{"formula": "zinc-blende GaAs", "case": "pair made of a vacancy on the arsenic sublattice and hydrogen in an interstitial position, q = 0", "xc": "r²SCAN", "remark": "such values missed their lab check; one k-point can split like atoms by about 0.3 eV", "initial-state As 3d binding-energy shift from the perfect crystal (one atom 4.5 Å from the defect's centre) [eV]": -0.13}